Calculations on PbCaTi2O6 (space group P4/mmm, no. 123) with LDA yield a bulk modulus of 205 GPa.
With PBEsol, we obtain for TiAs (space group Fm-3m, no. 225) (on the lattice of ZrAs) a bulk modulus of 60 GPa.
With PBE, we obtain for B2 RhAl a bulk modulus of 194 GPa.
With MACE-MPA-0 (machine-learned potential), we obtain for Ta2HfNbCo6Ge2 (space group P3m1, no. 156) a bulk modulus of 199 GPa.
With rev-vdW-DF2, we obtain for B2NP (space group P-6m2, no. 187) a bulk modulus of 91 GPa.
With SevenNet-l3i5 (machine-learned potential), we obtain for GeSi11 (space group P3m1, no. 156) a bulk modulus of 90 GPa.
Calculations on ordered TlCl0.5I0.5 (space group P4/mmm, no. 123) with PBE yield a bulk modulus of 16 GPa.
Calculations on HfSSe (space group P3m1, no. 156) with rev-vdW-DF2 yield a bulk modulus of 36 GPa.
With PET-MAD-S 1.6+D3(BJ) (machine-learned potential), we obtain for MgCdZn2Te4 (space group Pm) a bulk modulus of 43 GPa.
Calculations on NbBiO5 (space group Cc, no. 9) with SevenNet-l3i5 (machine-learned potential) yield a bulk modulus of 86 GPa.
Calculations on Ta3Si4C5Ge2 (space group Cm, no. 8) with MACE-MPA-0 (machine-learned potential) yield a bulk modulus of 132 GPa.
Calculations on Ti3Mo3Cu7 (space group R3m, no. 160) with EAM (force field) yield a bulk modulus of 141 GPa.